{"compound": "CAS2", "space_group": "P-3, trigonal", "observed": "CaAl2Si2O8 (anorthite, P-1): refractive index = 1.583 (at 589 nm)", "method": "HSE06+BSE", "binding energy of the lowest direct exciton [eV]": 0.965, "energy of the lowest bright exciton [eV]": 5.909, "refractive index at 589 nm with excitons": 1.676}
{"compound": "CaN2Cl2", "space_group": "C2/m, monoclinic", "system": "(001) in-plane biaxial strain of +0.8%", "method": "G0W0+BSE", "remark": "doubtful: the result may have an error that comes from the set-up or the analysis", "binding energy of the lowest direct exciton [eV]": 3.858}
{"compound": "Li2O", "space_group": "P42/mnm", "system": "-2.4% biaxial strain in the (110) plane", "observed": "unstrained Li2O (antifluorite (C1), Fm-3m): refractive index = 1.644 (at 589 nm)", "method": "HSE06+BSE", "binding energy of the lowest direct exciton [eV]": 0.667, "refractive index at 589 nm with excitons": 1.844}
{"compound": "Ag2GeCdCl6", "space_group": "R3, rhombohedral", "method": "G0W0+BSE", "binding energy of the lowest direct exciton [eV]": 0.511, "energy of the lowest bright exciton [eV]": 3.856, "refractive index at 589 nm with excitons": 2.131}